DFT results

Crystal & Theory & Result \\
\hline
Cd knocked out of GaN at −2% strain & DFT-PBEsol & E$_f$(FP) 10.5 eV; relaxation volume of the defect pair 13.6 Å^3 \\
Tl knock-out event in GaAs at −1.7% lattice strain & DFT-PBEsol & E$_f$(FP) 4.78 eV; relaxation volume of the defect pair -6.82 Å^3 \\
Cd knock-out event in GaP at +1% lattice strain & DFT-PBEsol & E$_f$(FP) 4.46 eV \\
Ge knocked out of SiC at −2% strain & DFT-PBEsol & E$_f$(FP) 16.0 eV \\
Al knock-out event in GaAs at +1% lattice strain & DFT-PBEsol & E$_f$(FP) 4.01 eV \\
Tl knocked out of InP at −0.2% strain & DFT-PBEsol & E$_f$(FP) 4.73 eV; relaxation volume of the defect pair -8.28 Å^3 \\
Tl knock-out event in GaSb at +1% lattice strain & DFT-PBEsol & E$_f$(FP) 2.95 eV \\